When C substituting for Mg (C_Mg) in ordered Mg0.5Zn0.5Se in No. 115 (an ordered alloy) is calculated with r2SCAN+rVV10, the distance from the C atom to its nearest neighbour, Se (charge +2) is 2.05 Å, the displacement of the C atom from the lattice site (charge +2) is 0.02 Å, the distance from the C atom to its nearest neighbour, Se (charge +1) is 1.96 Å, the displacement of the C atom from the lattice site (charge +1) is 0.50 Å, the distance from the C atom to its nearest neighbour, Se (charge 0) is 1.71 Å and the displacement of the C atom from the lattice site (charge 0) is 2.61 Å.
We ran HISS on an F-decorated regular Si-Si bond near the Si4O5N2/Si(001) interface (0.1 Å into the amorphous Si4O5N2 from interface 2) (remark: one site in one model; shallow levels aren't counted; the defect moves or rebonds away from this site; includes a wider rearrangement of the stack; its depth differs with its charge) and found that its stable charge with the Fermi level at the VBM of Si is 1 e and its stable charge with the Fermi level at the CBM of Si is -1 e.
We ran PBEsol on perovskite-phase NaTaO3 ((001) film at +2% biaxial strain, space group Cm, pseudocubic axes a ≤ b) (remark: not checked against measurements; the cell is polar, so this may be a frozen ferroelectric's response; the soft mode is very sensitive to the pseudopotentials) and found that its ionic polarization from formal charges is 14.2 μC/cm².
We ran r2SCAN ΔSCF on Al substituting for Ga neighboring Li at an interstitial site (Al_Ga–Li_i) in beta-Ga2O3 in No. 12 (charge +1, on the Ga site with 6 O at 1.94 to 2.07 Å, atom: Li with 4 O at 1.76 to 2.26 Å and 4 Ga at 2.31 to 2.60 Å, part of the defect) (remark: such values missed their lab check, which had only other elements) and found that its core-level Li 1s binding-energy shift (relative to Li on Ga's site at charge -2) is 2.23 eV, its initial-state part of the Li 1s shift (relative to Li on Ga's site at charge -2) is 2.69 eV and its final-state (screening) part of the Li 1s shift (relative to Li on Ga's site at charge -2) is -0.46 eV.
When a Cl atom (in Cl2Si; bonded to Si; one of 2 alike) of reacted SiCl4 (split into Cl2Si (on N) and 2 × Cl (on Si)) on β-Si3N4 (10-10) surface without adsorbates (coverage 0.76 per nm²) is calculated with r2SCAN ΔSCF on r2SCAN+rVV10 geometries (remark: its lab check passed, but had no case like this; other products may be lower), the core-level Cl 2p3/2 binding energy (from the vacuum level of the adsorbate-free surface, calibrated to one measured line) is 205.70 eV.
We ran binary-encounter-Bethe (BEB) theory on G0W0 levels//ωB97X-D3(BJ) on gaseous W(CO)4(PH3) (name: tetracarbonyl(phosphine)tungsten) (remark: not checked against measurements) and found that its peak total electron-impact ionization cross section is 23.9 Å² and its electron energy at the peak of the ionization cross section is 77 eV.
When an unsupported (101) nanosheet comprising 6 cationic layers of t-Hf0.5Zr0.5O2 (P42/nmc) (indexed on a 3.6 × 3.6 × 5.2 Å cell, Hf and Zr in alternate planes, 1×2 cell, bare) is calculated with one-shot HSE06 on r2SCAN+rVV10 orbitals and geometries (remark: not checked against measurements; it may have no barrier to the lower form; only metastable), the surface energy (mean of both faces) is 1.14 J/m2 and the energy relative to the bulk monoclinic (P21/c) phase is 393.3 meV per cation.
We ran r2SCAN with semicore states on an O atom (bonded to 2 Ga at 1.82 to 1.85 Å) in amorphous In-Ga-Zn oxide (In:Ga:Zn = 1:4:1) (defect-free, quenched sample 6) (remark: such values missed their lab check; a learned potential made the glass; the sign means little, as η is near 1) and found that its quadrupole coupling C_Q of ¹⁷O is -4.83 MHz.